Simulation summary

Calculations on missing O atom near the interface of a SiO2 film on Si(110) (layer: amorphous SiO2, distance from interface 1: 5.1 Å, bonded atoms: 2 Si) with HISS (remark: one site in one model; shallow levels aren't counted) yield a stable defect charge state q from VBM to CBM of Si of 0.00 e. Calculations on V_O near an interface of Hf0.5Zr0.5O2/SiO2/Si(001) (1.6 Å into the amorphous SiO2 from interface 2, the first interface of SiO2 with Hf0.5Zr0.5O2, at a site bonded to 2 Si) with TASK (remark: one site in one model; shallow levels aren't counted) yield a stable defect charge state q from VBM to CBM of Si of 0.00 e. With r2SCAN, we obtain for Si on Hf's site near the interface of HfO2/SiO2 on Si(001) (d = 0.2 Å into a-SiO2 from the second SiO2–HfO2 interface (#3), 6 O nearest neighbours) (remark: one site in one model; shallow levels aren't counted) a stable defect charge state q from VBM to CBM of Si of 0.00 e. With TASK, we obtain for a complex of hydrogen with silicon-site phosphorus close to where HfO2 meets (001)-oriented Si (interface 1 (HfO2 on the upper Si(001) face), 3.1 Å into the Si) (remark: one site in one model; shallow levels aren't counted; its depth differs with its charge) a stable defect charge state q from VBM to CBM of Si of 2 e. Calculations on interstitial H in the Si3N4/Si(111) interface region (d = 0.9 Å from interface 1 into a-Si3N4, bonding: 1 N (q = +1), 1 N (q = -1)) with HISS (remark: one site in one model; shallow levels aren't counted) yield a stable defect charge state q from VBM to CBM of Si of 1 e. Calculations on a Si dangling bond (backed by three Si, a model of the Pb1 centre) with As in place of the Si near the interface of Si4O5N2 on a Si(001) substrate (Si side of interface 2, d = 1.1 Å) with HSE06 (remark: one site in one model; shallow levels aren't counted) yield a stable defect charge state q from VBM to CBM of Si of 0.00 e. Calculations on V_O near an interface of Al2O3/SiO2/Si(001) (Si(001)/a-SiO2, lower interface (#4), 1.4 Å into the SiO2, bonded to 2 Si) with r2SCAN (remark: one site in one model; shallow levels aren't counted) yield a stable defect charge state q from VBM to CBM of Si of 0.00 e. With r2SCAN, we obtain for an O vacancy near the interface of Si2N2O on Si(001) (1.9 Å into the amorphous Si2N2O from interface 1, at a site bonded to 2 Si) (remark: one site in one model; shallow levels aren't counted) a stable defect charge state q from VBM to CBM of Si of 0.00 e.